When titanium-doped tetragonal-phase ZrO2 (P42/nmc), doping level 6.25% of cation sites (ε_xx = ε_yy = +1% referred to the polar phase's (111) plane, this phase's own lowest-energy orientation, one SQS realization, Zr30Ti2O64) is calculated with PBEsol (remark: not checked against measurements), the min(a_pc, b_pc, c_pc) is 5.058 Å, the intermediate-length cell edge in the pseudocubic setting is 5.073 Å and the largest pseudocubic lattice parameter is 5.210 Å.
We ran HSE06-D3//r²SCAN+rVV10 on HBr/Si(111):H, with each top-layer Si bonded to a single H (adsorbed as the whole molecule, 0.87 per square nanometre) (remark: not checked against measurements) and found that its adsorption energy (negative if bound) is -0.20 eV.
We ran rev-vdW-DF2 on CH3Br/C54-TiSi2(111) (Si-terminated) and found that its smallest bond length between Br of the adsorbate and Ti of the surface is 2.92 Å, its C–H bond distance in the adsorbate is 1.09 Å and its C–Br bond distance in the adsorbate is 1.99 Å.
We ran ωB97M-V//ωB97X-D3(BJ) on gaseous HfCl2Br (name: bromodichlorohafnium) and found that its proportion of Hf 5d character in the vertically ionised molecular orbital is 63 %, its proportion of Hf 6s character in the vertically ionised molecular orbital is 29 %, its fraction of the vertically ionized orbital outside the occupied free-atom shells is 8 % and its r_rms of the orbital vacated on vertical ionisation is 1.6 Å.
When AlN in the NaCl (B1) structure containing 33.3% magnesium and 16.7% tantalum on the metal sites (zero external stress, random alloy modelled by one Al24Mg16Ta8N48 SQS) is calculated with r2SCAN (remark: the same calculation in HSE06 missed its lab check), the calculated band gap E_g (counting any defect levels) is 1.46 eV.
When the elementary step CH2C(C)CH* + * → CH2CCH* + C* on Ru(10-11) is calculated with harmonic transition-state theory on RPBE//rev-vdW-DF2, the log₁₀ of the forward rate constant k_f (s⁻¹) at 200 °C is 1.5, the log₁₀ of the forward rate constant k_f (s⁻¹) at 300 °C is 3.6, the log₁₀ of the forward rate constant k_f (s⁻¹) at 400 °C is 5.1 and the common logarithm of the rate constant of the back reaction in s⁻¹ per site, at 300 °C and unit coverages is -3.0.
When a Ga atom (bonded to 5 O; 2.60 Å from the defect) at an O vacancy (charge +2; the missing O was bonded to 1 In, 1 Ga and 1 Zn; nearest metals Zn at 1.7 Å, Ga at 2.0 Å, In at 2.3 Å, Ga at 2.6 Å and Ga at 2.8 Å) in amorphous In-Ga-Zn oxide (In:Ga:Zn = 1:3:2) is calculated with HSE06 on r²SCAN geometries (remark: such values missed their lab check; a learned potential made the glass), the quadrupole interaction constant C_Q of the ⁷¹Ga nucleus is 18.4 MHz.
When the reaction CH3CHNCH3* → CH3CNCH3* + H* on Cu(111) is calculated with rev-vdW-DF2 (remark: not checked against measurements), the reaction energy at infinite separation of the adsorbed species is 0.34 eV.
We ran one-shot HSE06 on r²SCAN+rVV10 orbitals and geometries on an M-phase (P21/c) ZrO2 (011) film with 8 layers of metal ions and vacuum on both sides (ε_xx = ε_yy = -1.5%, clean slab) (remark: not checked against measurements) and found that its surface formation energy (mean of both faces, relative to the equally strained crystal) is 1.50 J/m^2, its energy with respect to strain-free monoclinic bulk (P21/c) is 450.0 meV per cation and its bulk energy change from the unstrained monoclinic (P21/c) phase to the parent crystal at the slab's strain is 18.7 meV per cation.
When an O atom (bonded to 3 In and 1 Zn; 3.59 Å from the defect) at interstitial H (charge +1; as a hydroxyl; nearest metals Zn at 2.4 Å, Zn at 2.4 Å, Zn at 2.5 Å, Zn at 2.7 Å and Zn at 2.8 Å) in amorphous In-Ga-Zn-O (In:Ga:Zn = 1:1:4) is calculated with LAK on r²SCAN geometries (remark: such values missed their lab check; a learned potential made the glass; the sign means little, as η is near 1), the electric quadrupole coupling constant C_Q of the O-17 nucleus is -1.23 MHz.
We ran LAK ΔSCF on r²SCAN geometries on a Ga atom (with a share of the trapped electrons; neighbours O at 1.85, 1.92 and 1.93 Å; nearest metal Ga at 2.42 Å; 3.63 Å from the defect) at interstitial H (charge -1; as a hydroxyl; nearest metals Zn at 2.5 Å, Ga at 2.7 Å, In at 2.9 Å, Ga at 3.3 Å and Ga at 3.6 Å) in amorphous InGaZnO4 of low density (5.24 g/cm³) (remark: not checked against measurements; a learned potential made the glass; metals trap two of the electrons, and in HSE06 such forms are almost never as stable as charge +1; includes a lasting rearrangement of the glass; without the cell's charged background, about 0.2 eV higher per unit of positive charge) and found that its core-electron binding energy shift ΔCEBE of Ga 2p from the Ga mean in the defect-free film is -0.22 eV.
When a C atom (in C2F3O2; bonded to 2 O and C) of reacted CF3COOH (split into C2F3O2 (on Mo) and H (on Mo)) on O-covered Mo(110) (0.50 ML, threefold sites, 2×1) (surface coverage 0.89 nm⁻²) is calculated with r²SCAN+rVV10 (remark: other products may be lower), the minimum bond distance r_min(C–O) is 1.19 Å, the longest C–O bond length is 1.35 Å, the bond length d(C-C) is 1.54 Å and the perpendicular height above the outermost heavy atom of the adsorbate-free substrate is 1.7 Å.
We ran RPBE//r²SCAN+rVV10 on the reaction O-H* + SiMe3(OEt) → O-SiMe2(OEt)* + CH4 (first ligand exchange) on low-cristobalite SiO2(101) with 4.9 single silanol groups per square nanometre (1.63 nm² supercell) (remark: r2SCAN+rVV10 missed its lab check on barriers) and found that its E_a from the adsorbed state is 2.14 eV, its transition-state energy relative to the separated reactants is 2.17 eV, its energy barrier of the reverse surface reaction, from adsorbed products is 3.20 eV and its overall kinetic barrier for reaction and desorption (largest cumulative climb between any state and a later one) is 2.17 eV.
We ran r²SCAN on r²SCAN+rVV10 geometries on a freestanding GaN thin film with (100) surfaces and 12 cation layers derived from the Fm-3m rocksalt structure (adsorbate-free) (remark: not checked against measurements) and found that its surface formation energy (mean of both faces) is 1.09 J/m^2, its energy relative to bulk wurtzite (P63mc) is 1030.6 meV per cation, its energy of the crystal that it was cut from relative to the bulk wurtzite (P63mc) phase is 929.5 meV per cation and its magnitude of the vacuum potential step across the slab is 0.00 eV.
When V_{N} in beta-Si3N4 (P63/m, no. 176) (3-coordinate N site, mean N–Si bond length 1.73 Å, spin-only moments 0 μB (charge +1) and 1 μB (charge 0)) is calculated with r2SCAN (remark: such values missed their lab check), the Franck–Condon energy E_FC in final charge state +1, from the ground-state geometry of initial charge state 0 is 0.98 eV, the Huang–Rhys factor in charge state +1, starting from the geometry of charge state 0 is 24, the ħΩ (charge +1, +1/0 configuration coordinate) is 34 meV, the Franck–Condon energy E_FC in final charge state 0, from the ground-state geometry of initial charge state +1 is 1.09 eV, the Huang–Rhys factor in charge state 0, starting from the geometry of charge state +1 is 23 and the ħΩ (charge 0, +1/0 configuration coordinate) is 41 meV.
We ran B2GP-PLYP-D3(BJ)//ωB97X-D3(BJ) on the gas-phase dissociative ionization e⁻ + Sn(OMe) → Sn + OCH3⁺ (rearranged) + 2 e⁻ (remark: not checked against measurements; an atom's spin-orbit lowering may be too small) and found that its 0 K thermochemical threshold energy is 10.37 eV.